With transition-state theory on optB88-vdW//r²SCAN+rVV10, we obtain for the reaction BuCN → C5H8N* + H* (by C-H scission; BuCN = pentanenitrile) on clean Ru(0001) (1.01 nm² cell, gas at 10 Pa) (remark: r2SCAN+rVV10 missed its lab check on sticking probabilities; assumes that the H is carried off) a log10 of the net rate per site in s⁻¹ at 150 °C, ignoring competing reactions of 4.0, a log10 of the net rate per site in s⁻¹ at 250 °C, ignoring competing reactions of 4.4, a log10 of the net rate per site in s⁻¹ at 350 °C, ignoring competing reactions of 4.4 and a log10 of the net rate per site in s⁻¹ at 450 °C, ignoring competing reactions of 4.3.